HSE06 gives AgMoCl4 (space group C2/c) a calculated single-layer band gap of 3.28 eV.